compound; space group; system; method; remark; result
InP (indium phosphide); F4̄3m, No. 216; P-site O at the 30° In-core Shockley partial, Burgers vector 1/6⟨112⟩, line along ⟨110⟩, glide plane (111), core structure: glide set, with its core atoms paired along the line, one defect per 16.7 Å of line; r2SCAN meta-GGA; not checked against measurements; (+1/0) transition level above the bulk valence band maximum for the defect in bulk material 0.87 eV
GaAs; F-43m; Ni on Ga's site at the As core of the Frank partial of vacancy type, Burgers vector 1/3⟨111⟩, line along ⟨110⟩, fault plane (111), lowest core structure found, one defect per 16.0 Å of line; r2SCAN meta-GGA; not checked against measurements; (0/-1) transition level above the bulk valence band maximum for the defect in bulk material 0.29 eV
SiC (silicon carbide); P6₃mc, No. 186; Cl_C at an a-type edge threading dislocation, 4H form, slip vector 1/3⟨11-20⟩ on (11̄00), line sense along [0001], best core structure found by energy, defect repeat distance along the line 10.1 Å; r2SCAN meta-GGA; not checked against measurements; "(+3/+2) transition level above the bulk valence band maximum for the defect in bulk material 1.36 eV; (+2/+1) transition level above the bulk valence band maximum for the defect in bulk material 1.85 eV; (+1/0) transition level above the bulk valence band maximum for the defect in bulk material 2.00 eV; (0/-1) transition level above the bulk valence band maximum for the defect in bulk material 2.46 eV"